Computed values

1. TaSi2 [P6222], free-standing 1 nm diameter [0001] nanowire, 36 atoms per repeat, as Ta12Si24: r²SCAN (remark: not checked against measurements; partly reconstructed from the ideal cut) E − E_bulk per atom at 0 K 0.786 eV/atom, excess energy per unit nominal surface area at 0 K 2.19 J m⁻²
2. osmium monosilicide (OsSi) [Pm-3m, #221], free-standing [111] nanowire (d = 0.56 nm), 10 atoms/cell, cell formula Os5Si5: PBEsol on rescaled r2SCAN geometries (remark: not checked against measurements; partly reconstructed from the ideal cut) E − E_bulk per atom at 0 K 1.602 eV/atom, excess energy per unit nominal surface area at 0 K 2.85 J m⁻²
3. TaC [Fm-3m], free-standing 1.16 nm thick (111) film, 9 atomic layers, both faces Ta-terminated: RPBE on rescaled r2SCAN geometries (remark: not checked against measurements) energy per atom relative to the bulk crystal at 0 K (excess atoms referenced to Ta metal) 0.215 eV/atom, surface energy per nominal area at 0 K (excess atoms referenced to Ta metal) 1.77 J m⁻²
4. TiSi2 [Fddd], free-standing 3.09 nm thick (010) film, with a the shortest axis and c the longest, 45 atomic layers, both faces Si-terminated and cut 0.72 Å above the next Ti layer: PBEsol on rescaled r2SCAN geometries (remark: not checked against measurements) E − E_bulk per atom at 0 K 0.122 eV/atom, excess energy per unit nominal surface area at 0 K 2.18 J m⁻²
5. Al-Hf compound Al3Hf [I4/mmm, #139], free-standing [110] nanowire (d = 0.48 nm), D022, Al4Hf2 per repeat unit, i.e. 6 atoms: PBEsol on rescaled r2SCAN geometries (remark: not checked against measurements; partly reconstructed from the ideal cut) energy per atom relative to the bulk crystal at 0 K (excess atoms referenced to Hf metal) 1.754 eV/atom, surface energy per nominal area at 0 K (excess atoms referenced to Hf metal) 2.01 J m⁻²
6. OsAl [Pm-3m], free-standing 2.97 nm thick (110) film, 14 atomic layers: RPBE on rescaled r2SCAN geometries (remark: not checked against measurements) E − E_bulk per atom at 0 K 0.130 eV/atom, excess energy per unit nominal surface area at 0 K 2.24 J m⁻²